| Crystal | Symmetry | Case | Method | Remark | Result |
|---|---|---|---|---|---|
| Ta | Im-3m | Ar migration by the interstitial mechanism, at the highest saddle for diffusion in three dimensions, Ar next to 4 Ta | r²SCAN | - | minimum Ar-Ta distance 2.33 Å; Ar offset from the nearest ideal Ta position 1.85 Å; site-to-site distance d for the Ar jump 1.65 Å |
| zircon-type HfSiO4 | - | pair made of F substituting for O and a Si antisite on the Hf site, charge 0, spin 1/2, about C1 symmetry, nucleus: O with 2 Si at 1.66 to 1.74 Å and 1 Hf at 2.35 Å, 1.74 Å from the atom with the most spin | HSE06 | - | ¹⁷O hyperfine coupling (A_xx + A_yy + A_zz)/3 -78.3 MHz; uniaxial hyperfine constant b of the oxygen-17 nucleus (A∥ = a + 2b) -8.22 MHz; quadrupolar coupling constant χ of oxygen-17 -5.00 MHz; electric field gradient asymmetry parameter 0.63; Voronoi atomic spin population ρ 0.053 electrons; s-projected spin magnetization within the atom's PAW sphere 0.009 electrons |
| a-SiO2 (1.4 free OH nm⁻²) | - | etch step (*O)2SiF2 + Cl2(g) → (*O)SiClF2 + *OCl (Cl2 breaking the Si-O back bond; once the site has reacted with 1 HF), 1.45 nm² slab cell, reaction at the Si with starting bonds of 1.58 and 1.58 Å to F and 1.59 and 1.61 Å to O, of which the 1.61 Å one is cleaved | rev-vdW-DF2//r²SCAN+rVV10 | r2SCAN+rVV10 missed its lab check on barriers; a lower path may exist; one patch of a glass that a learned potential made; one site of one small amorphous model; other bonds change too; the surface is metastable, as it has a lower form | energy barrier from the adsorbed reactants to the transition state 2.53 eV; transition state energy E_TS referenced to the free reactants 2.18 eV; reverse barrier 1.72 eV; overall activation energy (maximum energy increase from any state to any subsequent state) 2.53 eV |
| CdMg3Te4 | P-43m, no. 215 | Sc substituting for Cd, alloy with ordered site occupancies | HSE06 | this method missed its lab check on levels | emission FWHM at 300 K for hole capture in charge state 0 0.31 eV |
| w-AlN | - | pair made of Ga substituting for Al and Y substituting for Al, charge +1, spin 1/2, about C1 symmetry, nucleus: Al with 4 N at 1.85 to 1.91 Å, 1.91 Å from the atom with the most spin | HSE06 | the isotropic part lacks core polarization | a_iso(²⁷Al) -26.3 MHz; axial part b of the aluminum-27 hyperfine interaction (A∥ = A_iso + 2b) 0.74 MHz |
| Al(CH3)F2* fragmentation step giving AlF2* + CH3* on an Pt(111) slab | - | - | non-spin-polarized r²SCAN+rVV10//rev-vdW-DF2 in VASP | the same calculation in rev-vdW-DF2 missed its lab check; these minima needn't be the lowest | forward energy barrier measured from the nearest reactant-side minimum along the reaction path 0.104 eV; transition-state energy relative to the local minimum just after it on the reaction path 0.460 eV |
| Ti5Si3 | P6_3/mcm, no. 193 | vacancy-mediated In diffusion, substituting for Ti, as a complex with a vacant Ti site | PBEsol on r²SCAN geometries | not checked against measurements; an upper bound; activation energies built on it missed their lab check | energy barrier for migration parallel to [001] 2.71 eV; E_m (3D), upper bound 3.68 eV; energy of the highest solute–vacancy exchange transition state above the lowest-energy solute–vacancy pair 1.09 eV |
| MoSi2 | I4/mmm | Mo vacancy | r²SCAN | - | relaxation volume in a 300-site supercell -3.2 Å³ |
| zinc blende AlN with Li on 2.08% of the cation sites and Ti on 4.17% of the cation sites | - | stress-free, one quasi-random Al45Ti2LiN48 cell | PBEsol | not checked against measurements | energy relative to the wurtzite phase 54.8 meV per formula unit |
| gas-phase protolysis ScCp3 + N2H4 → Sc(NH2NH)Cp2 + CpH | - | - | ωB97M-V//ωB97X-D3(BJ) | this method missed its lab check on transition metals' reaction enthalpies | ΔH of reaction at 298 K -12.1 kJ mol⁻¹; Δ_rG(100 °C, 1 bar) -22.7 kJ mol⁻¹; Δ_rG(200 °C, 1 bar) -25.5 kJ mol⁻¹; Δ_rG(300 °C, 1 bar) -28.3 kJ mol⁻¹; Δ_rG(400 °C, 1 bar) -31.2 kJ mol⁻¹ |
| a-Si3N4 with 4.3 NH2 sites/nm² and 4.3 NH sites/nm² | - | band of the antisymmetric N-H stretch of hydrogen-bonded NH2 bonded to Si (one mode per cell) at the reacting site before the step N-H* + Hf(NMe2)4 → N-Hf(NMe2)3* + HNMe2, lateral cell size 1.2 nm² | rev-vdW-DF2 | not checked against measurements; one small patch, and a learned potential made the glass | infrared intensity I_⊥ (per cell, field perpendicular to the surface plane) 0.9 km/mol |
| the reaction SiH(CH3)3* → Si(CH3)3* + H* on Ru(0001) precovered with 5.9 Cl per nm² | - | 1.02 nm² cell | harmonic transition-state theory on optB88-vdW//rev-vdW-DF2 | the same calculation in rev-vdW-DF2 missed its lab check on clean surfaces' barriers; any barrier to entering the layer is left out; may be too fast, as any rise to the separated fragments isn't counted | decadic logarithm of the reactive sticking coefficient at 300 °C in the absence of blocking by the layer -0.8 |
| 1L-MoS2 | - | one impact of a neutral 25 eV Ne atom, θ = 0°, trajectory passing 1.44 Å from one outermost S and 1.89 Å from a second outermost S, substrate at 0 K | r²SCAN molecular dynamics | not checked against measurements; one trajectory, not a mean | kinetic energy of the transmitted Ne 2.87 eV; share of its energy that the transmitted Ne keeps 11.5 %; exit angle of the transmitted Ne (from the normal) 2 degrees; scattering angle of the transmitted Ne (from its incident direction) 2 degrees |
| H-Ge(110) surface with each top Ge atom singly terminated | - | etch step (*Ge)(*GeH)2Ge(CH3) + HCl(g) → (*Ge)(*GeH)GeCl(CH3) + *GeH2 (HCl breaking the Ge-Ge chain bond), periodic slab with a lateral area of 1.36 nm² | HSE06-D3(BJ)//r²SCAN+rVV10 | r2SCAN+rVV10 missed its lab check on barriers; a lower path may exist | energy barrier from the adsorbed reactants to the transition state 1.91 eV; transition state energy E_TS referenced to the free reactants 1.74 eV; reverse barrier 0.33 eV; overall activation energy (maximum energy increase from any state to any subsequent state) 1.91 eV |
| bare tetragonal SrTiO3(001), TiO2-ended | - | recoil ejection of Sr from the surface, Sr sitting 1.85 Å below the top atom, 12-fold coordinated to substrate O, kicked straight out along the normal, lateral cell area 1.21 nm², 0 K | r²SCAN molecular dynamics | not checked against measurements | estimated residual outward kinetic energy of Sr after escape, for a recoil energy of 21.69 eV 0.60 eV; estimated residual outward kinetic energy of Sr after escape, for a recoil energy of 22.88 eV 1.70 eV; estimated residual outward kinetic energy of Sr after escape, for a recoil energy of 24.4 eV 3.43 eV |
| fluorine-passivated α-Al2O3(0001) with 15.3 fluorine atoms per nm² | - | ligand transfer F* + B(CH3)3 → CH3* + BF(CH3)2, which hands CH3 to a top Al atom (originally bonded to 3 O and 3 F), lateral cell area of 1.37 nm² | r²SCAN+rVV10 | this method missed its lab check on barriers; a surface atom is also pulled from its site; the product has a lower form | maximum energy climb along the path through desorption, from any state to a later one 3.02 eV |
| β-Ga2O3, clean (010) surface | - | ordered monolayer of the carboxylic acid C9H18O2 (R-COOH → RCOO* + H*, R = octyl, H* on a surface anion), 2.91 × 10¹⁴ molecules/cm², 2 per cell | BEEF-vdW on rev-vdW-DF2 geometries | this kind of calculation missed its lab check; such changes were mostly too negative | coating-induced work function change Δφ from the vacuum level shift under flat-band conditions -1.48 eV |
| V_O + N near the interface of a-HfO2 on a-InGa3Zn2O8 | - | in the amorphous HfO2, 5.8 Å away from interface 1 | r²SCAN | one site in one model; shallow levels aren't counted; the defect moves or rebonds away from this site; includes a wider rearrangement of the stack; a more oxidized form may be more stable | preferred charge state for a Fermi level at the valence band top of amorphous InGa3Zn2O8 5 e |
| amorphous gallium zinc oxide with an atomic Ga:Zn ratio of 1:2 | - | O atom (bonded to 1 Ga and 3 Zn; 2.86 Å from the defect) at an O vacancy holding two H (charge 0; as two H on metals; the missing O was bonded to 1 Ga and 3 Zn; nearest metals Ga at 1.8 Å, Zn at 2.1 Å, Zn at 2.2 Å, Zn at 3.1 Å and Zn at 3.2 Å) | r²SCAN | such values missed their lab check; a learned potential made the glass; includes a lasting rearrangement of the glass | ¹⁷O quadrupolar coupling constant C_Q -2.90 MHz; quadrupolar asymmetry parameter η_Q 0.77 |
| F-terminated bixbyite In2O3(111) (3.4 F nm⁻²) | - | ligand transfer F* + Ga(NMe2)3 → NMe2* + GaF(NMe2)2, which hands NMe2 to a top In atom (originally bonded to 3 O and 3 F), lateral cell area of 1.78 nm² | r²SCAN+rVV10 | not checked against measurements | E_rxn for the most stable form of the surface found, isolated reactants to isolated products 0.06 eV |
| the reaction SiH3CH3* → SiH2CH3* + H* on Si-terminated TaSi2(10-12) precovered with 11.8 Si per nm² | - | 1.53 nm² cell | harmonic transition-state theory on r²SCAN+rVV10//rev-vdW-DF2 | the same calculation in rev-vdW-DF2 missed its lab check on clean surfaces' barriers | log10(k_f/s⁻¹) at 200 °C 7.0; log10(k_f/s⁻¹) at 300 °C 7.8; log10(k_f/s⁻¹) at 400 °C 8.4; log10(k_rev/s⁻¹) at 300 °C, per site at unit coverages -3.6; log10 of the reactive sticking coefficient at 300 °C -4.0 |
| antipolar orthorhombic (Pbca) HfO2 with N on 3.12% of the anion sites and compensating vacancies on 1.56% of the O sites | - | clamped to the polar phase's (111) plane at +2% biaxial strain, in its own lowest orientation, Hf32O61N2 cell | r²SCAN+rVV10 | not checked against measurements | total energy relative to the ferroelectric orthorhombic (Pca2_1) film -11.5 meV per formula unit |
| cubic Sc2O3 | Ia-3, no. 206 | pair made of Mg substituting for Sc and an O vacancy, most stable geometry for each charge state | DD-r²SCAN | not checked against measurements | trap level E_t − E_v (0/−) 5.28 eV; dε(0/-1)/dP, referenced to the VBM 5 meV/GPa; pressure coefficient of E_C − ε(0/-1) 3 meV/GPa |
| Ni2Si | Pnma, no. 62 | free-standing wire, 1.05 nm across and running along [010],, wire stoichiometry Ni20Si10, 30 atoms in the 1D unit cell | RPBE on rescaled r²SCAN geometries | this method missed its lab check on elements' work functions | work function 4.50 eV |
| monoclinic P21/c Hf0.5Zr0.5O2 co-doped with Ge (3.12%) and Ce (3.12%) on the cation sublattice | - | σ = 0, single SQS configuration, Hf15Zr15GeCeO64 | PBEsol | not checked against measurements | energy difference from the polar Pca2_1 phase, E − E(Pca2_1) -45.9 meV per formula unit |
| clean Si(001)-(2×1) surface | - | reaction H2O(g) → OH* + H* (dissociative adsorption) at facing atoms of two dimer rows (bare Si and bare Si), periodic cell with a 2.36 nm² cross section | r²SCAN+rVV10 | a state with two lone dangling bonds may have a lower, spin-polarized form | zero-point energy correction to ΔE_rxn (separated reactants → product) 0.03 eV |
| clean (110) surface of RuAl | - | C atom (bonded to H and 2 C, and to Al of the surface) of intact adsorbed phenol, adsorption density 1.00 nm⁻² | RPBE ΔSCF on r²SCAN+rVV10 geometries | not checked against measurements | core-level C 1s binding-energy shift (relative to C bonded to H and 2 C in gaseous phenol, a mean over 2 such atoms, after adding the adsorbate-free surface's work function) -1.25 eV |
| anatase TiO2(001) hydroxylated to 4.7 terminal OH groups/nm² | - | surface O atom (bonded to H and 2 Ti; donating an H bond to O; 1.2 Å below the adsorbate-free surface's top heavy atom; one of 2 alike) beside the adsorbed product of the step O-H* + Zr(NMe2)4 → O-Zr(NMe2)3* + HNMe2, adsorption density 0.78 nm⁻² | HSE06 ΔSCF on r²SCAN+rVV10 geometries | its lab check passed, but had no case like this; the real surface's full reconstruction is left out; the product may have lower forms | binding energy E_b of the oxygen 1s level with respect to the vacuum level of the surface without adsorbates (calibrated to one measured line) 536.70 eV; O 1s CLS relative to the substrate component 0.94 eV |
| amorphous indium zinc oxide with an atomic In:Zn ratio of 5:1 | - | O atom (bonded to 4 In at 2.10 to 2.29 Å), defect-free, melt-quenched sample 4 | r²SCAN with semicore states | such values missed their lab check; a learned potential made the glass | ¹⁷O quadrupolar coupling constant C_Q 3.33 MHz |
| a shorted capacitor of tetragonal (P4mm) PbZr0.5Ti0.5O3 (001) between Ni-ended NiAl(001) electrodes | - | 17 cation planes thick, ending in PbO, ordered alloy, CsCl-type NiAl strained to fit the film, abrupt single-domain model | PBEsol on r²SCAN+rVV10 geometries | the same calculation in HSE06 missed its lab check | electron barrier height for polarization directed away from the interface 1.27 eV; electron barrier height for polarization directed toward the interface 0.59 eV; hole barrier height for polarization directed away from the interface 1.13 eV; Φ_p (P pointing toward the interface) 1.81 eV |
| layered hexagonal GaN co-doped with 25 cat% Mg and 25 cat% Sn, held flat | - | σ = 0, single SQS configuration, Ga24Mg12Sn12N48 | r²SCAN+rVV10 | - | effective coordination number around N 4.0; average bond distance of N to its bonded neighbors 2.040 Å |
| Pt in place of one Ni atom 3.4 Å below the ferromagnetic Ni(100) surface | - | - | rev-vdW-DF2 | this method missed its lab check on pure metals | substitution energy ΔE_sub (Pt source: solid Pt, Ni sink: bulk ferromagnetic Ni) -0.13 eV; seg. energy (ref. like site at depth 5.2 Å, negative favors this site) -0.01 eV |